First-principles data

[PET-OMat-S (machine-learned potential)] Pt3PdGeSi3 (Pm), neutral Ge vacancy, 32-atom cell, from the pure elements: energy of formation = 0.86 eV
[DFT-PBE] Mg3ZnO4 (Cmmm), neutral Mg vacancy (site 1 of 2), 32-atom cell, from the pure elements (remark: doubtful: it includes the strain energy of another functional's geometry): energy of formation = 7.28 eV
[BLYP] O6RuSr2Ti (P4/mmm), point defect V(O) (q = 0) (next to 2 Ti), 30-atom cell, from the pure elements (remark: doubtful: it includes the strain energy of another functional's geometry): energy of formation = 3.42 eV
[RPBE] O2Si (I-4m2), point defect V(O) (q = 0) (site 1 of 3), 30-atom cell, O-rich (remark: doubtful: it includes the strain energy of another functional's geometry): energy of formation = 4.78 eV